YZrCo₂Zn (Imm2, no. 44) was studied in r²SCAN, where its Néel temperature TN equals 168 K, its maximum magnon velocity v_max equals 25 km/s and its minimum spin-wave velocity equals 17 km/s.

Within r2SCAN with spin–orbit coupling, Co₅Al (C2/m, no. 12) is found to have a magnetocrystalline anisotropy K of 0.33 MJ/m³, a magnetic anisotropy ΔE of 0.028 meV per magnetic atom, an anisotropy field of 0.54 T, a magnetic hardness parameter κ of 0.42 and a theoretical (BH)_max of 422 kJ/m³.

Within r2SCAN+U, Ni3Mn2V(PO4)6 (P1) is found to have a ΔEf of -2.1 eV/atom.

Within r2SCAN with spin–orbit coupling, Mn₂(SO₃)(OH)₂ (Pnma, no. 62) is found to have a Mn orbital moment for magnetization along the c axis of 0.002 μ_B and a Mn orbital moment for magnetization along the b axis of 0.002 μ_B.